Crystal  Case  Functional  Remark  Result
thermal ALD of Mo on Mo(110) from MoCp2Cl2, then NH3, then H2  doses: 10 Pa for 2 s then 100 Pa for 10 s then 100 Pa for 10 s, with 5 s purges  a mean-field microkinetic model on optB88-vdW//rev-vdW-DF2 (worse than guessing on published processes)  this model missed its lab check; the precursor already loosens a ligand as it lands; the model has no sink for the precursor's carbon, so any that stays limits growth; no growth of Mo, with solid C favoured; that may be false, as this functional puts deposition too far uphill  net number of Mo atoms deposited per unit area per cycle at 100 °C 0.00 atoms/nm²; net number of Mo atoms deposited per unit area per cycle at 200 °C 0.00 atoms/nm²; net number of Mo atoms deposited per unit area per cycle at 300 °C 0.00 atoms/nm²; net number of Mo atoms deposited per unit area per cycle at 400 °C 0.031 atoms/nm²
thermal ALD of MoSi2 on Mo/Si-terminated tetragonal MoSi2(110) from MoCl5, then SiHCl3, then H2  doses: 10 Pa for 2 s then 100 Pa for 10 s then 100 Pa for 10 s, with 5 s purges  a mean-field microkinetic model on r²SCAN+rVV10//rev-vdW-DF2 (worse than guessing on published processes)  this model missed its lab check; some by-products' volatility is assumed; no growth of MoSi2; that may be false, as this functional puts deposition too far uphill; the amount may depend on the film's assumed reach  net number of Mo atoms deposited per unit area per cycle at 400 °C 0.0079 atoms/nm²; net number of Si atoms deposited per unit area per cycle at 400 °C 0.016 atoms/nm²